With HSE06, we obtain for O at N's lattice site in an m-HfO2(001) stack between TaN(001) electrodes (electrode site coordinated to 6 Ta, 4.3 Å in from interface 1, density per area 7.5×10¹³ cm⁻²) (remark: one site in one model; includes a wider rearrangement of the stack; only its sign was checked against measurements) a shift of the electron barrier (positive if the effective work function rises) of -0.01 eV. Calculations on H interstitial in an electrode/dielectric/electrode stack of (010)-oriented monoclinic HfO2 between Pt(111) (depth in electrode 3.8 Å (from interface 1), sheet density 9.4×10¹³ cm⁻²) with PBEsol (remark: one site in one model; only metastable here; only its sign was checked against measurements) yield a shift of the electron barrier (positive if the effective work function rises) of 0.02 eV. Calculations on Y_Hf in the TiN(001)–m-HfO2(010)–TiN(001) capacitor stack (z = 2.8 Å from the electrode's outer plane, interface 1, 7 O coordination, 9.4×10¹³ cm⁻²) with r²SCAN (remark: one site in one model; only its sign was checked against measurements) yield a shift of the electron barrier (positive if the effective work function rises) of 0.25 eV. With LAK, we obtain for a Mo vacancy in a stack of amorphous Al2O3 between Mo(110) electrodes with 6.2 more O per nm² (interface 1, first electrode layer from the oxide, 6 molybdenum and 3 oxygen neighbours, N = 8.9×10¹³ cm⁻²) (remark: one site in one model; only its sign was checked against measurements) a shift of the electron barrier (positive if the effective work function rises) of 0.22 eV. With LAK, we obtain for O_N in the TiN(001)–m-ZrO2(010)–TiN(001) capacitor stack (electrode termination layer at interface 1, number of Ti neighbours = 5, sheet density 9.2×10¹³/cm²) (remark: one site in one model; the oxide holds a little charge at the Fermi level; only its sign was checked against measurements) a shift of the electron barrier (positive if the effective work function rises) of -0.07 eV. Calculations on O_i in a supercell of m-HfO2(001) between Ti3AlC(001) electrode slabs (at interface 2, 2.1 Å away from the last atomic plane of the electrode, 7.5×10¹³ cm⁻²) with LAK (remark: one site in one model; includes a wider rearrangement of the stack; only its sign was checked against measurements) yield a shift of the electron barrier (positive if the effective work function rises) of 0.06 eV. With r²SCAN, we obtain for N_O in orthorhombic Hf0.5Zr0.5O2 between TiN(111) electrodes with 5.6 extra O per nm² (site bound to 2 Hf and 1 Zr in the o-Hf0.5Zr0.5O2 layer, 4.0 Å away from the electrode's terminating plane at interface 1, defect density 6.3 × 10¹³ cm⁻²) (remark: one site in one model; the oxide holds a little charge at the Fermi level; only its sign was checked against measurements) a shift of the electron barrier (positive if the effective work function rises) of 0.19 eV. Calculations on substitutional aluminum on the hafnium site in a monoclinic HfO2(010) capacitor with two W(110) electrodes and 5.6 extra oxygen atoms per square nanometer (N = 9.4×10¹³ cm⁻², m-HfO2 site coordinated to 6 O, 3.0 Å from the electrode's outermost plane at interface 1) with r²SCAN (remark: one site in one model; another form of the defect shifts it differently; only its sign was checked against measurements) yield a shift of the electron barrier (positive if the effective work function rises) of 0.10 eV. Calculations on an O vacancy in a stack of amorphous SiO2 sandwiched between W(110) electrodes, with an excess of 1.8 O per nm² (at interface 2, 1.7 Å away from the last atomic plane of the electrode, bonded to 1×Si and 2×W, 8.8×10¹³ cm⁻²) with r²SCAN (remark: one site in one model; includes a wider rearrangement of the stack; only its sign was checked against measurements) yield a shift of the electron barrier (positive if the effective work function rises) of 0.09 eV. Calculations on an O vacancy in a stack of orthorhombic Hf0.5Zr0.5O2 between W(001) electrodes (site bound to 1 Hf and 2 Zr in the o-Hf0.5Zr0.5O2 layer, 4.0 Å away from the electrode's terminating plane at interface 2, defect density 7.5 × 10¹³ cm⁻²) with HSE06 (remark: one site in one model; only its sign was checked against measurements) yield a shift of the electron barrier (positive if the effective work function rises) of -0.02 eV. With HSE06, we obtain for an O vacancy in a sandwich of amorphous Al2O3 between TaN(001) electrodes (at interface 1, 1.9 Å away from the last atomic plane of the electrode, bonded to 2×Al and 1×Ta, 8.0×10¹³ cm⁻²) (remark: one site in one model; includes a wider rearrangement of the stack; another form of the defect shifts it differently; only its sign was checked against measurements) a shift of the electron barrier (positive if the effective work function rises) of 0.36 eV. With PBEsol, we obtain for a Ti vacancy in a stack of amorphous HfO2 and amorphous SiO2 between TiN(001) electrodes with 1.7 more O per nm² (in the electrode's outer plane at interface 1 (with the amorphous HfO2), at a site bonded to 5 N + 1 O, 8.6×10¹³ per cm²) (remark: one site in one model; only its sign was checked against measurements) a shift of the electron barrier (positive if the effective work function rises) of 0.26 eV. Calculations on the N site occupied by O in a stack of amorphous Ta2O5 between two TiN(001) contacts with an extra 5.2 O per nm² (electrode termination layer at interface 1, number of Ti neighbours = 5, sheet density 8.6×10¹³/cm²) with PBEsol (remark: one site in one model; only its sign was checked against measurements) yield a shift of the electron barrier (positive if the effective work function rises) of -0.02 eV. With LAK, we obtain for the Nb_Hf substitutional defect in an Ru(0001)/amorphous HfO2/Ru(0001) metal-insulator-metal stack (at interface 1, 2.5 Å away from the last atomic plane of the electrode, bonded to 5×O and 3×Ru, 10.5×10¹³ cm⁻²) (remark: one site in one model; only its sign was checked against measurements) a shift of the electron barrier (positive if the effective work function rises) of 0.14 eV. Calculations on substitutional La at the Si site in an amorphous SiO2 stack between TaN(001) electrodes with 4.0 extra O/nm² (within the amorphous SiO2 layer, d = 3.7 Å from the electrode's outermost plane, interface 1, 4 O neighbours, 8.0×10¹³ cm^-2) with HSE06 (remark: one site in one model; includes another atom's leaving its site; only its sign was checked against measurements) yield a shift of the electron barrier (positive if the effective work function rises) of -0.70 eV. With HSE06, we obtain for substitutional aluminum on the hafnium site in a monoclinic HfO2(010) capacitor with two Mo(110) electrodes and 5.6 extra oxygen atoms per square nanometer (N = 9.4×10¹³ cm⁻², m-HfO2 site coordinated to 7 O, 3.3 Å from the electrode's outermost plane at interface 1) (remark: one site in one model; includes another atom's leaving its site; only its sign was checked against measurements) a shift of the electron barrier (positive if the effective work function rises) of 0.05 eV.